{"compound": "β-SiC", "system": "vanadium replacing Si, 3C, charge state 0, spin-1/2, near-D2d point group", "method": "r²SCAN on HSE06 geometries", "net spin on all the C atoms [electrons]": -0.05, "net spin on all the Si atoms [electrons]": 0.08, "net spin on all the V atoms [electrons]": 0.97}